Calculated properties

## 4H-SiC (P6_3mc, no. 186), Cl(C)-Be(Si) pair, 4H polytype, charge 0, spin 1/2, on the hexagonal site of C and the quasi-cubic site of Si, about C1 symmetry, nucleus: C with 4 Si at 1.88 to 1.90 Å, 4.4 Å from the atom with the most spin
DD-PBE0 on HSE06 geometries results
isotropic HFCC for ¹³C: 24.8 MHz
¹³C anisotropic hyperfine parameter b (A∥ = a + 2b): 1.52 MHz
spin density integrated over the atom's Voronoi cell: 0.016 electrons

## Si(OH)3-Si(GeH3)3/HF2⁻ etch reaction (SiGe cluster model, Si-Si bond breaking, aqueous), 3 additional explicit H₂O, etchant at 1 mol L⁻¹, associative reaction path
r2SCAN-D4/SMD//B3LYP-D4 results
remark: this method missed its lab check
ΔG(separated reactants → reactant complex) at 25 °C: 0.4 kJ mol⁻¹
G(TS1) − G(separated reactants) for Si–F formation at 25 °C: 47.1 kJ mol⁻¹
relative free energy ΔG of the adduct IM1 at 25 °C (separated reactants taken as zero): 17.0 kJ mol⁻¹
G_rel of intermediate 2 after bond scission and attachment of a new group to the center (25 °C, reference: separated reactants): -5.4 kJ mol⁻¹
G(TS3, 2 H transfers) − ΣG(isolated reactants) at 25 °C: 8.5 kJ mol⁻¹
product-complex free energy at 25 °C, referenced to the free reactants: -92.4 kJ mol⁻¹

## Ga1 In1 O4 Zn1 (P2/m, no. 10), W(In), Ga and Zn ordered in rows, charge +1, spin 1, on the In site with 6 O at a mean 2.19 Å, about C2h symmetry, nucleus: O with 1 Ga at 1.96 Å and 3 In at 2.19 to 2.23 Å, 3.94 Å from the atom with the most spin, mean of 4 alike
r2SCAN on HSE06 geometries results
remark: sensitive to the k-mesh; in a test radical the isotropic part was over 25% off the all-electron value
isotropic part of the ¹⁷O hyperfine tensor: -3.72 MHz
¹⁷O dipolar hyperfine coupling T (A∥ = a_iso + 2T): -0.56 MHz

## anatase TiO2 with 1 Gd for Ti and 1 interstitial H in 16 formula units, lowest arrangement found, stress-free, space group Pm, the ideal anatase cell's axes a ≤ b
r2SCAN+rVV10 results
remark: not checked against measurements
cell parameter a: 3.792 Å
lattice parameter b: 3.802 Å
lattice parameter c: 9.760 Å
formula-unit volume: 35.18 Å³
max. cell-angle deviation from 90°: 0.4 °

## In-Ga-O in the amorphous phase (In:Ga at. ratio 2:1), Ga atom (bonded to 5 O; to 4 O without the defect; 2.58 Å from the defect) at an O vacancy holding one H (charge -1; as H on metal; the missing O was bonded to 2 In and 2 Ga; nearest metals In at 1.6 Å, In at 2.0 Å, Ga at 2.2 Å, Ga at 3.0 Å and Ga at 3.3 Å)
HSE06 on r2SCAN geometries results
remark: such values missed their lab check; a learned potential made the glass; it may ionize in a larger cell; metals trap two of the electrons, and in HSE06 such forms are almost never as stable as charge +1; includes a lasting rearrangement of the glass
⁷¹Ga quadrupole coupling C_Q (eQV_zz/h): 29.4 MHz

## h-BN (P63/mmc), O on N's site next to Si on B's site, at the measured lattice, charge -1, spin 1/2, about C1 symmetry, nucleus: B with 3 N at 1.43 to 1.46 Å, 2.69 Å from the atom with the most spin
PBEsol on HSE06 geometries results
remark: this charge is never the stable one
isotropic hyperfine parameter a for ¹¹B: 11.7 MHz
A_dip(¹¹B) (A∥ = A_iso + 2A_dip): 0.92 MHz
nuclear quadrupole coupling constant of ¹¹B: 3.43 MHz
spin density integrated over the atom's Voronoi cell: 0.008 electrons

## single Fe adatom on the Zn(0001) surface
r2SCAN+rVV10 results
shortest adatom–Zn bond length at the global-minimum site: 2.42 Å
adatom z coordinate at its ground-state site, with the clean surface's topmost atom at z = 0: 1.79 Å
QTAIM (Bader) charge at the minimum-energy site: 0.13 e
adatom local spin magnetic moment, magnitude, by Hirshfeld analysis at the energetically most favourable site: 3.49 μB

## monoclinic β-Ga2O3 (C2/m) with 8.33% of the Ga atoms replaced by Mn (3.2×10²¹ cm⁻³), neutral dopant in a periodic supercell, site coordinated by 6 O, undoped r2SCAN lattice parameters, C_s site symmetry, without SOC
TASK on r2SCAN geometries results
remark: not checked against measurements; another form is close in energy, and other methods may prefer it
net magnetisation per impurity atom: 4 μB
magnetic moment of the manganese atom: 3.86 μB
magnetic moment on the nearest neighbors of Mn: -0.05 μB

## N1 Ta1 (P-6m2, no. 187), Br at a vacancy trap on the N sublattice
DFT-r2SCAN results
remark: not checked against measurements; the small cell strains the interstitial, raising its energy
log10 of the vacancy-to-host-atom ratio at which half of the bromine is trapped at 100 °C: -114.8
log10 of the vacancy-to-host-atom ratio at which half of the bromine is trapped at 400 °C: -63.4
log10 of the vacancy-to-host-atom ratio at which half of the bromine is trapped at 800 °C: -39.6

## one adsorbed tungsten atom at a step with a triangular microfacet (B type) on the (111) surface of iridium
transition-state theory on PBEsol with r2SCAN+rVV10's prefactor results
remark: the same calculation in r2SCAN+rVV10 missed its lab check on barriers; the adatom is metastable, as it's lower once it enters or rearranges the surface
adatom jump rate per path on the terrace at 25 °C: 20 s⁻¹
adatom jump rate per path on the terrace at 100 °C: 3500 s⁻¹
adatom jump rate per path on the terrace at 250 °C: 1.3e+06 s⁻¹
adatom jump rate per path on the terrace at 400 °C: 3.3e+07 s⁻¹

## bare Pnma-NiSi(010) (shortest cell edge along b), surface Si atom (bonded to 4 Ni and Si, and to C and B of the adsorbate; level with the adsorbate-free surface's top heavy atom) beside intact adsorbed BMe3, areal coverage of 0.89 per square nanometer
r2SCAN ΔSCF on r2SCAN+rVV10 geometries results
remark: its lab check passed, but had no case like this; the thin slab distorts; the surface is metastable, as it has a lower form
Si 2p3/2 binding energy (referenced to the Fermi level, calibrated to one measured line): 100.07 eV
ΔE_B(Si 2p3/2) relative to the substrate line: 0.50 eV
Si 2p3/2 XPS shift due to initial-state effects, measured from the substrate's own peak: 0.44 eV
Si 2p3/2 XPS shift due to final-state effects, measured from the substrate's own peak: 0.06 eV

## amorphous In-Zn oxide (In:Zn = 1:1), Zn atom (bonded to 5 O; to 4 O without the defect; 3.30 Å from the defect) at interstitial H (charge -1; as a hydroxyl; nearest metals Zn at 2.3 Å, In at 2.5 Å, Zn at 2.5 Å, Zn at 2.7 Å and In at 3.0 Å)
LAK on r2SCAN geometries results
remark: such values missed their lab check; a learned potential made the glass; it may ionize in a larger cell; metals trap two of the electrons, and in HSE06 such forms are almost never as stable as charge +1; includes a lasting rearrangement of the glass
nuclear quadrupole coupling constant C_Q of ⁶⁷Zn: -19.5 MHz

## bixbyite In2O3, Cd(In), charge +1, spin 1, on the In site with 6 O at a mean 2.19 Å, about C2 symmetry, nucleus: In with 6 O at 2.13 to 2.19 Å, 2.19 Å from the atom with the most spin, mean of 2 alike
PBEsol on HSE06 geometries results
remark: a lower, rearranged state exists; the isotropic part lacks core polarization
indium-115 isotropic HFC constant: -54.9 MHz
axial hyperfine parameter b for indium-115 (with A∥ = a + 2b): -0.80 MHz

## In-Zn-O in the amorphous phase (In:Zn at. ratio 2:1), O atom (bonded to 3 In and 1 Zn; 3.97 Å from the defect) at interstitial H (charge -1; as H on metal; nearest metals In at 1.9 Å, In at 1.9 Å, In at 2.5 Å, In at 3.1 Å and In at 3.4 Å)
DFT-r2SCAN results
remark: not checked against measurements; a learned potential made the glass; the structure isn't a minimum in HSE06; usually not the lowest form at this charge; includes a lasting rearrangement of the glass; without the cell's charged background, about 0.2 eV higher per unit of positive charge; with the core hole its sign may differ
O 1s XPS binding energy shift (initial-state approximation) referenced to the mean of all O sites in the defect-free film: -0.33 eV
initial-state contribution to the O 1s binding energy shift, referenced to the same atom with no defect present: 0.05 eV

## added chlorine atom in amorphous Ti42C17N41, neglecting quantum-mechanical tunneling, mean for the set of cells
PBEsol + harmonic transition-state theory on rescaled r2SCAN geometries and vibrations results
remark: not checked against measurements; the glass itself settled at a saddle, which makes this unsure; mostly host atoms move at a saddle, so the prefactor is poor; a site's energy may be too low, if the glass itself settled; a most stable site has a host atom moved to another place, and a lower one may have been missed; an unconverged hop may be higher; leaves out a cell with no converged saddle; for H in metallic glasses such barriers are mostly above the measured ones; a learned potential made the glass; may be off by several orders of magnitude
log10 diff. coeff. (m²/s) at 25 °C: -76.2
log10 diff. coeff. (m²/s) at 100 °C: -62.3
log10 diff. coeff. (m²/s) at 400 °C: -37.8

## homogeneous gas-phase protolytic reaction between MoO(CH3O)3Cl and CH3OH producing MoO(CH3O)4 and HCl
PBE0-D3(BJ)//ωB97X-D3(BJ) results
remark: the same calculation in ωB97M-V missed its lab check on transition metals' reaction enthalpies
298 K reaction enthalpy: 30.5 kJ mol⁻¹

## WCl5 on the bare (110) surface of rutile TiO2, coverage 0.87 per nm², reacted: split into WCl3 (on O and Ti) and 2 × Cl (on Ti), 2 W-Cl bonds opened
rev-vdW-DF2//r2SCAN+rVV10 results
remark: not checked against measurements; depends on the slab's thickness; other products may be lower
reactive adsorption energy relative to the gas-phase molecule (negative = exothermic): -2.85 eV

## cleavage of bromine from surface-bound SiBr2I2, with SiBrI2 and Br both staying adsorbed, on Mo5Si3(110) terminated by silicon
rev-vdW-DF2 results
remark: a much lower path may exist; DFT didn't follow the whole path
length of the breaking Br-Si bond in the transition state: 2.34 Å
abs(ν_imag) at the TS, rigid slab: 31 cm-1
net Bader charge of the adsorbate at the transition state: -0.31 e
zero-point energy contribution to the forward activation barrier: -0.01 eV

## gas-phase dissociative ionization e⁻ + Sn(OH)(iPr-amd) → Sn(OH)⁺ + iPr-amd + 2 e⁻, iPr-amd: N,N'-diisopropylacetamidinato
PBE0-D3(BJ)//ωB97X-D3(BJ) results
remark: not checked against measurements
thermochemical reaction threshold ΔE(0 K): 10.25 eV

## Sb2 Te3, Sb primary knock-on atom (PKA), tetradymite, CN = 6 (Te), 140-atom cell, T = 0 K, r2SCAN+rVV10 cell parameters, knock-on direction ≈3° off [000-1] and 49° off the line to a bonded neighbour, straight path missing the Sb atom 4.0 Å ahead by 2.3 Å
r2SCAN molecular dynamics results
highest kinetic energy reached by any atom except the primary knock-on atom after a recoil of 4.8 eV: 0.5 eV
highest kinetic energy reached by any atom except the primary knock-on atom after a recoil of 5.26 eV: 0.5 eV
highest kinetic energy reached by any atom except the primary knock-on atom after a recoil of 5.76 eV: 0.6 eV
highest kinetic energy reached by any atom except the primary knock-on atom after a recoil of 6.91 eV: 0.6 eV

## MgZnO2 (Pmc21) with W on 12.5% of the Mg sites (2.6×10²¹ cm⁻³), ordered alloy, periodic array of neutral dopants, at the undoped r2SCAN lattice, no spin-orbit coupling
LAK on r2SCAN geometries results
remark: not checked against measurements; the host is distorted throughout the cell; the conduction band edge is ill-defined
majority-spin energy shift due to doping of the lowest-lying state of the split conduction band bottom: -1.502 eV
spectral weight of the lowest majority-spin level of the split conduction band minimum: 43 %
2nd-lowest majority-spin CBM sublevel shift (doped minus undoped): 0.933 eV
share of spectral weight in the second-lowest sublevel of the split CBM, majority spin: 46 %

## A-type La2O3, Sb(La), spin-polarized, total moment 1 μB at charge state +1 and 0 μB at charge state 0
DFT-HSE06 results
remark: one charge is never the lowest (negative U); such values missed their lab check
PL FWHM (0 K, electron capture, initial charge +1): 0.54 eV

## amorphous oxide with a metal composition of In:Ga:Zn = 1:4:1, Zn atom (bonded to 4 O at 1.88 to 2.09 Å), defect-free quenched configuration #4
r2SCAN with semicore states results
remark: such values missed their lab check; a learned potential made the glass
nuclear quadrupole coupling constant C_Q of ⁶⁷Zn: -25.7 MHz

## bare Rh(111), Cl atom (bonded to 3 Rh of the surface; one of 2 alike) of reacted GaCl3 (split into ClGa (on Rh) and 2 × Cl (on Rh)), coverage 1.01 per nm²
r2SCAN on r2SCAN+rVV10 geometries results
remark: other products may be lower
ground-state Bader charge of Cl: -0.39 e
QTAIM charge of Cl in the presence of the core hole, including the hole's charge: 0.00 e
change in adsorbate Bader electron population from the ground state to the core-hole state (overestimates electron transfer): 0.66
full span of initial-state Cl 2p3/2 XPS shifts within the set of like atoms (highest − lowest): 0.08 eV

## Q³ α-cristobalite SiO2(101) surface (4.9 SiOH nm⁻²), band of the torsion of OH bonded to B (mixed with the skeletal bend at B bonded to three O; the lower in wavenumber of 2 such; 2 modes per cell) at the reacting site before the step B-O-H* + Hf(NMe2)4 → B-O-Hf(NMe2)3* + HNMe2 (earlier: BCl3 binds at O-H and loses Cl as HCl, then H2O replaces the grafted group's Cl with OH, releasing HCl (twice)), 1.6 nm² supercell
DFT-PBEsol results
remark: not checked against measurements; less sure, as it couples to atoms that were held; rough, from few k-points
infrared intensity per cell, sum of the two in-plane polarizations: 79 km/mol

## N2 O1 Si2 (Cmc2_1, no. 36), Cr(Si), charge +1, spin 1/2, about C1 symmetry, nucleus: Cr with 1 O at 1.70 Å and 3 N at 1.75 to 1.77 Å, part of the defect and with the most spin
DFT-HSE06 results
remark: transition-metal guests' couplings missed their lab check; the orbital term is left out, and may be large
smallest-magnitude principal value of the ⁵³Cr hyperfine tensor: -20.9 MHz
middle ⁵³Cr hyperfine tensor eigenvalue (ordered by absolute value): 21.9 MHz
⁵³Cr hyperfine tensor eigenvalue with the largest absolute value: 59.2 MHz
core-polarization contribution to the ⁵³Cr isotropic hyperfine constant: 61.2 MHz

## (100)-oriented NiO with a clean surface, ligand transfer O* + CCl4 → O-CCl3* + Cl*, which hands Cl to a top Ni atom (originally bonded to 5 O), surface unit cell of 1.38 nm²
transition-state theory on r2SCAN+rVV10 results
remark: not checked against measurements; a spin crossing wasn't calculated; its electronic state is in doubt; other bonds change too
lg(r/s⁻¹) per free surface site at 150 °C, starting from the gas at a pressure of 1 Torr: -1.7
lg(r/s⁻¹) per free surface site at 250 °C, starting from the gas at a pressure of 1 Torr: -0.9
lg(r/s⁻¹) per free surface site at 350 °C, starting from the gas at a pressure of 1 Torr: -0.3
log10 k_f (s⁻¹) at 150 °C, from an intermediate over the barrier: -2.0
log10 k_f (s⁻¹) at 250 °C, from an intermediate over the barrier: 1.0
log10 k_f (s⁻¹) at 350 °C, from an intermediate over the barrier: 3.0

## Si2 Zr1 (Cmcm, no. 63), Ni(i)
DFT-r2SCAN results
Bader charge on Ni: -1.17 e
μ(Ni): 0 μB
defect relaxation volume: 8.4 Å³
d_min(Ni-Si): 2.22 Å

## TiN(111) with a full NH adlayer extending the nitrogen sublattice, B atom (bonded to 3 Cl, and to N of the surface) of intact adsorbed BCl3, areal coverage of 1.08 per square nanometer
r2SCAN on r2SCAN+rVV10 geometries results
remark: an idealized termination
ground-state Bader charge of B: 2.08 e
QTAIM charge of B in the presence of the core hole, including the hole's charge: 0.73 e
change in adsorbate Bader electron population from the ground state to the core-hole state (overestimates electron transfer): 0.92

## Si, Co(i)-Zn(Si) pair, spin-polarized, total moment 0 μB at charge state +1 and 1 μB at charge state 0
DFT-r2SCAN results
remark: the spin is unsure; may be a broken-symmetry spin state; one charge would lose its carrier to a band; this method missed its lab check
ε(0/+) − E_v: -0.04 eV
donor ionization energy (0/+): 0.81 eV

## a free-standing (110) film of 6 cation layers cut from rutile (P42/mnm) TiO2, 2×1 cell, bare, doped with 2 La for Ti and 1 O vacancy per 38 Å² cell, dopants in the second cation layer
one-shot HSE06 on r2SCAN+rVV10 orbitals and geometries results
remark: not checked against measurements
solution energy (taking up hexagonal La2O3 and giving off rutile TiO2): 0.325 eV per La

## amorphous oxide with a metal composition of In:Ga:Zn = 3:2:1, O atom (bonded to 1 In and 2 Ga; 3.09 Å from the defect) at an O vacancy (charge 0; the missing O was bonded to 1 In, 1 Ga and 1 Zn; nearest metals Zn at 1.6 Å, Ga at 1.6 Å, In at 2.2 Å, Ga at 3.2 Å and Ga at 3.7 Å)
LAK on r2SCAN geometries results
remark: such values missed their lab check; a learned potential made the glass
¹⁷O quadrupole coupling constant (C_Q): 4.59 MHz